AgCuZr2 in P4mm was studied in HSE06 hybrid DFT, where its calculated band-gap energy equals 0.00 eV.

Within PBEsol+D3(BJ), MgSe5Zn4 in I-4 is found to have a calculated band-gap energy of 1.44 eV.

Within B3PW91, SrTe2 in C2/c is found to have a calculated band-gap energy of 1.20 eV.

Within HSE06 hybrid DFT, AsMn3Pt in P-4m2 is found to have a calculated band-gap energy of 0.00 eV.

GeSi2Sn3 in Imm2 (-1% equibiaxial strain in (001)) was studied in PBE0-1/3, where its calculated band-gap energy equals 1.83 eV.

In4P3Sb in Pmm2 was studied in HSE06 hybrid DFT, where its calculated band-gap energy equals 0.56 eV.

Within DFT-LDA, AlBr6CdRb in P312 is found to have a calculated band-gap energy of 2.91 eV.

Within RS-DDH, potassium lanthanum fluoride (KLaF4) in P4/mmm (fixed RbLaF4 cell) is found to have a calculated band-gap energy of 11.01 eV.

FK2O2Ru in P-3m1 was studied in DFT-LDA, where its calculated band-gap energy equals 0.00 eV.

Within HSE12, L12 Rh3V (ε_[111] = +1.5%, uniaxial) is found to have a calculated band-gap energy of 0.00 eV.

ZnInGaTe4 in I-4 was studied in BEEF-vdW, where its calculated band-gap energy equals 0.57 eV.

AsIn4NPSb in Cm (+1.5% uniaxial deformation along [010], cell otherwise fixed) was studied in r2SCAN meta-GGA, where its calculated band-gap energy equals 0.00 eV.